DFT-r2SCAN run on MnNi4In [F-43m, no. 216] finished: net spin moment = 0.95 Bohr magnetons per atom
DFT-r2SCAN run on Mo15Se19 [R-3c, no. 167] (remark: metallic, and in good metals electrons carry most of the heat) finished: ratio of bulk modulus to shear modulus = 2.00, longitudinal sound velocity vL = 3.08 km/s, shear-wave speed cs = 1.69 km/s, Debye-averaged speed of sound = 1.88 km/s, θD = 196 K, amorphous limit of the lattice thermal conductivity = 0.44 W/m·K
DFT-r2SCAN run on Y2CoIn [P4/mmm] finished: Y 4d projected DOS at the Fermi level (states/eV per Y atom) = 0.49, Co 3d projected DOS at the Fermi level (states/eV per Co atom) = 0.26, In 5s projected DOS at the Fermi level (states/eV per In atom) = 0.023, In 5p projected DOS at the Fermi level (states/eV per In atom) = 0.34
DFT-r2SCAN run on Ca3Mg7Ga4 [C2/m, no. 12] finished: elastic constant C46 = 1.5 GPa
r²SCAN+rVV10 run on C14H9BrN2 [P2_1, no. 4] finished: elastic constant C44 = 7.1 GPa, elastic constant C55 = 7.2 GPa, elastic constant C66 = 16.3 GPa, elastic constant C15 = 0.2 GPa, elastic constant C25 = 4.6 GPa, elastic constant C35 = -5.7 GPa
r²SCAN shifted to the HSE06 gap run on K7SrBi2B15O30 [R32, no. 155] finished: energy at which direct absorption first reaches 1 per micrometre = 5.36 eV, calculated optical absorption onset relative to Eg = 0.58 eV, energy at which direct absorption first reaches 10 per micrometre = 5.43 eV, α at 589 nm (direct transitions only) = 0.00 per μm, ideal solar cell efficiency for a 0.5 μm thick absorber with direct absorption only = 0.0 %
DFT-r2SCAN run on SrScPt2Al [I-4m2, no. 119] finished: Im ε_inter at ħω = 0.5 eV = 62, Im ε_inter at ħω = 0.75 eV = 21, Im ε_inter at ħω = 1 eV = 20, Im ε_inter at ħω = 1.25 eV = 19, Im ε_inter at ħω = 1.5 eV = 18, Im ε_inter at ħω = 2 eV = 12
DFT-r2SCAN run on Sc2Au3 [I4/mmm] finished: scandium 3d occupation number per atom = 1.9, occupied Sc 3d band centre relative to EF = -2.55 eV, gold 5d occupation number per atom = 9.6, occupied Au 5d band centre relative to EF = -5.04 eV
DFT-r2SCAN run on Ni6CuGa5 [Cmmm, no. 65] finished: calculated electronic band gap = 0.00 eV
r²SCAN+rVV10 run on TlReCl6 [R-3, no. 148] finished: DOS at the Fermi level (SOC included) = 0.45 per eV per atom
r²SCAN+rVV10 run on Cs3Sm2TbSe6 [C2/m, no. 12] finished: ΔEf = -2.04 eV atom⁻¹
DFT-r2SCAN run on ordered Hf0.5Ti1.5C [P-3m1, no. 164] finished: elastic constant C11 = 345 GPa, elastic constant C12 = 63.3 GPa, elastic constant C13 = 51.1 GPa, elastic constant C33 = 269 GPa, elastic constant C44 = 15.4 GPa, elastic constant C14 = 34.6 GPa
DFT-r2SCAN run on Rb2CoRh2S4 [Fmmm] finished: m*h,a = 1.4 m_e, effective hole mass parallel to b = 2.0 m_e, hole effective mass along the c axis = 2.0 m_e
r²SCAN shifted to the HSE06 gap run on KZnP [P6_3/mmc, no. 194] finished: ordinary refractive index at 589 nm = 3.26, index of refraction along c at a wavelength of 589 nm = 2.30
DFT-r2SCAN run on La2MgZn4Si3 [P-4m2, no. 115] finished: elastic constant C11 = 139 GPa, elastic constant C12 = 43.0 GPa, elastic constant C13 = 58.0 GPa, elastic constant C33 = 133 GPa, elastic constant C44 = 62.0 GPa, elastic constant C66 = 58.9 GPa
DFT-r2SCAN run on Y3Mg3Pt2Ag [P-62m] finished: ΔEf = -0.76 eV atom⁻¹
DFT-r2SCAN run on BaPd2Zn9 [I41/amd] finished: real part of the relative permittivity at 633 nm = -14, imaginary part of the dielectric constant at a wavelength of 633 nm = 19
r²SCAN+rVV10 run on Mn(SeO4)2 [C2/m, no. 12] finished: average net Bader charge per Mn atom = 2.01 e, average net Bader charge per Se atom = 2.86 e, average net Bader charge per O atom = -0.97 e
r²SCAN+rVV10 run on ordered Hg0.5Cd0.5Se [I-42d, no. 122] finished: mean atomic volume = 28.7 Å^3/atom
DFT-r2SCAN run on Zr2V4Co3C3 [C2/c, no. 15] finished: calculated electronic band gap = 0.00 eV
DFT-r2SCAN run on Pt8Al2Si [C2/m, no. 12] finished: spectral width of the hyperbolic regime = 0.00 eV, average interband ε₂ between 800 and 2500 nm = 47
DFT-r2SCAN run on Ca2Zn3Ga5 [P-4m2, no. 115] finished: (ρλ)_max (worst transport axis) = 24.6 ×10⁻¹⁶ Ω m²
DFT-r2SCAN run on YPt3As [I4mm, no. 107] finished: Fermi-level density of states = 0.39 per eV per atom
r²SCAN+rVV10 run on Sr2GaSnN [P2_1/m, no. 11] finished: plasma frequency ωp = 0.72 eV, RMS Fermi velocity = 2.89 ×10⁵ m/s, ρ0 × λ = 330 ×10⁻¹⁶ Ω m², ħω_p,min = 0.32 eV, maximum plasma frequency = 1.09 eV, ρ0λ along the best axis = 172 ×10⁻¹⁶ Ω m²
r²SCAN+rVV10 run on Li2C2N8·2H2O [P-1] finished: mh* (DOS) = 26 m_e, valence band effective density of states Nv at room temperature = 3.3e+21 cm⁻³, energy offset between the first and second valence bands = 0.82 eV
DFT-HSE06 run on Cu4ZrSe4 [I-42m, no. 121] finished: calculated lowest direct bandgap = 2.54 eV, calculated Eg^SOC = 2.51 eV
DFT-r2SCAN run on Hf3Ni2Zn [P4/mmm, no. 123] finished: ΔEf = -0.32 eV atom⁻¹
DFT-r2SCAN run on Sc2Ni15Cu2 [R-3m, no. 166] finished: Sc 3d projected DOS at the Fermi level (states/eV per Sc atom) = 0.30, Ni 3d projected DOS at the Fermi level (states/eV per Ni atom) = 1.10, Cu 3d projected DOS at the Fermi level (states/eV per Cu atom) = 0.18
DFT-r2SCAN run on Y12Rh6In [Im-3, no. 204] finished: EFG Vzz (Y) = 3.81 ×10²¹ V/m², η of the EFG at Y = 0.68, EFG Vzz (Rh) = -6.49 ×10²¹ V/m², η of the EFG at Rh = 0.68, EFG Vzz (In) = 0.00 ×10²¹ V/m²
DFT-r2SCAN run on Na2SiN2 [Ibam, no. 72] finished: Si–N nearest-neighbor distance = 1.77 Å, Na–N nearest-neighbor distance = 2.38 Å
r²SCAN+rVV10 run on Rb2CuP [Cmcm, no. 63] finished: EFG Vzz (Rb) = -3.59 ×10²¹ V/m², η of the EFG at Rb = 0.21, absolute value of the nuclear quadrupole coupling constant of rubidium = 11.6 MHz, frequency of the uppermost Rb NQR line = 5.83 MHz, EFG Vzz (Cu) = -10.4 ×10²¹ V/m², η of the EFG at Cu = 0.04
DFT-r2SCAN run on Ti [P63/mmc] finished: d ln μ/d ln V of the magnetic moment μ = 26.6, incompressibility K = 107 GPa; vs expt.: Ti (α (hcp), P63/mmc): bulk modulus = 108.4 GPa (293 K)